DFT (r2SCAN) run on amorphous 3:1:2 indium-gallium-zinc oxide, O atom (bonded to 1 In and 3 Zn; 3.74 Å from the defect) at an O vacancy holding two H (charge +2; as one H on metal and a hydroxyl; the missing O was bonded to 2 In and 1 Ga; nearest metals In at 2.1 Å, In at 2.4 Å, Ga at 2.4 Å, Ga at 3.2 Å and Zn at 3.5 Å) (remark: not checked against measurements; a learned potential made the glass; without the cell's charged background, about 0.2 eV higher per unit of positive charge; with the core hole its sign may differ) finished: initial-state ΔBE(O 1s) vs. the O mean in the defect-free film = 0.17 eV, O 1s binding energy shift without final-state effects, relative to the same atom in the absence of the defect = 0.19 eV
LAK ΔSCF on r2SCAN geometries run on non-crystalline Ga-Zn oxide of metal composition Ga:Zn = 1:2, Ga atom (neighbours O at 1.89, 1.90, 1.91, 1.96 and 2.12 Å; nearest metal Zn at 2.83 Å), non-defective cell, melt-quench realization 1 (remark: not checked against measurements; a learned potential made the glass) finished: gallium 2p core-level binding energy minus its mean value in the film without defects = 0.15 eV
HSE06 at r2SCAN's lattice run on 4H-SiC [P63mc], C on Si's site next to O on C's site, 4H polytype, charge 0, Cs symmetry finished: average C–C bond length over 3 bonds to the defect C = 1.599 angstrom, ⟨d(O–Si)⟩ over 3 Si neighbors of the defect O = 1.837 angstrom
DD-r2SCAN run on diamond cubic Si [Fd-3m], Ga on Si's site next to interstitial C, net spin 0 μB at charge +1 and 1 μB at charge 0, in a metastable form at charge +1 (remark: one charge would lose its carrier to a band) finished: (+/0) thermodynamic transition level above the valence band edge = -0.11 eV, (+/0) thermodynamic transition level below the conduction band edge = 1.26 eV